Simulation summary

1. Ir3Ga2Al (P4/mmm, #123): optB88-vdW calculated electronic band gap 0.00 eV